With HSEsol, we obtain for a (001) film of Co2Ni (about 10 Å thick ({100} on the underlying cubic axes), with Fe for the outermost Co) a WF of 4.60 eV.
With HSE, we obtain for a neutral Y vacancy in MgY2ScC (P4/mmm) (30-atom cell) a DOS within ~0.4 eV of EF of 0.695 states/eV per atom.
Calculations on a neutral missing Ta atom in monoclinic Ru3Ta (C2/m) (32-atom simulation cell) with GGA-PBEsol yield a DOS within ~0.4 eV of EF of 1.128 states/eV per atom.
With HSE, we obtain for Sc3Al2As3Se3 (Pmm2) (remark: doubtful: it includes the strain energy of another functional's geometry) an energy relative to the composition-weighted average of Al5As3Se3 and Sc5As3Se3 in their Pmm2 forms of 10.36 meV per atom.
Calculations on the (101) facet of tetragonal Nb4TiGe3 (I4/mcm) (thickness t = 11.2 Å) with r2SCAN+SOC (remark: doubtful: it includes the strain energy of another functional's geometry) yield a surface energy σ of 1.92 J/m2.
Calculations on the (11-20) facet of trigonal Zn2Ag2MgSr (P-3m1) (thickness t = 6.8 Å) with GGA-PBEsol yield a surface energy σ of 0.92 J/m2.
Calculations on the (0001) facet of rhombohedral Al4Pt2Co (R-3m) (thickness t = 13.5 Å) with LDA (VWN) (remark: doubtful: the average over energy may be far from the value at the Fermi level itself, and can even change the other way) yield a DOS within ~0.2 eV of EF of 0.163 states/eV per atom.
Calculations on monoclinic La4N2O3 (C2/m) with GGA-PBEsol yield a bulk elastic modulus of 93 GPa.
Calculations on a neutral missing Au atom in tetragonal Al4AuPt (P4/mmm) (24-atom simulation cell) with LDA yield a DOS within ~0.4 eV of EF of 0.395 states/eV per atom.
Calculations on a (0001) film of Fe2Al (about 10 Å thick ({111} on the underlying cubic axes), with Co for the outermost Fe) with r²SCAN yield a WF of 4.20 eV.
With HSE, we obtain for the (010) facet of monoclinic Ta2Se3 (P21/m) (thickness t = 6.7 Å) a DOS within ~0.2 eV of EF of 0.202 states/eV per atom.
With AM05, we obtain for a Cd atom occupying a Ga lattice site in tetragonal GaZn2CaSi (I-4m2) (1 in every 5 substituted) (remark: doubtful: it includes the strain energy of another functional's geometry) a substitutional energy of 0.45 eV.
Calculations on thortveitite-type cobalt(II) pyroarsenate with PBEsol+DMFT yield a largest screened d-shell local moment in the paramagnetic phase of 2.921 μ_B and a max. instantaneous d moment of 2.936 μ_B.
Calculations on tetragonal Au4Pt (I4/m) with HSE yield a DOS within ~0.2 eV of EF of 0.256 states/eV per atom.
With LDA, we obtain for trigonal Mo4W2C5Si (P3m1) a DOS within ~0.4 eV of EF of 0.347 states/eV per atom.
With r²SCAN, we obtain for a neutral missing Sb atom (site 1 of 4) in trigonal AlIn2PSb2 (P3m1) (48-atom simulation cell) an average outward relaxation of the first-neighbor shell around the defect of -0.213 Å and a displacement d_max of the most displaced host atom of 0.405 Å.
With r2SCAN+rVV10+SOC, we obtain for tetragonal PtRuHfSi2 (I-4m2) a DOS within ~0.2 eV of EF of 0.336 states/eV per atom.
Calculations on monoclinic Ni3CoRh8Mo4 (Cm) with MACE-MPA-0 (machine-learned potential) yield a shear modulus (VRH average) of 122.2 GPa, an E_Hill of 319.2 GPa, a highest zone-center phonon frequency of the computed cell of 233.6 cm^-1, an energy relative to the composition-weighted average of MoRh2Co and MoRh2Ni in their Amm2 forms of -2.280 meV per atom, a Poisson's ratio (Hill) of 0.306 and a longitudinal sound speed in the polycrystalline material of 6.309 km/s.
Calculations on the (101) facet of tetragonal MnK2Cl4Br2 (I4/mmm) (thickness t = 11.3 Å) with PBEsol+DMFT yield a largest screened d-shell local moment in the paramagnetic phase of 3.305 μ_B and a max. instantaneous d moment of 3.512 μ_B.
With HSE12s, we obtain for a neutral missing Ru atom in cubic RhRuHf2 (Fm-3m) (32-atom simulation cell) a DOS within ~0.4 eV of EF of 0.611 states/eV per atom.
Calculations on tetragonal NaKCs6S4 (I-42m) with HSE yield a calculated band gap of 2.69 eV.
Calculations on rhombohedral Bi2Sn4P (R-3m) with HSE yield a DOS within ~0.4 eV of EF of 0.353 states/eV per atom.
Calculations on a Pb atom occupying a Ga lattice site in trigonal Ga3Sr3Si2SbO14 (P321) (1 in every 6 substituted) with SevenNet-0 (machine-learned potential) yield a substitutional energy of 3.39 eV.
Calculations on a Pt atom occupying a Pd lattice site in tetragonal AgPdSc (I4mm) (1 in every 9 substituted) with r²SCAN yield a substitutional energy of -0.59 eV.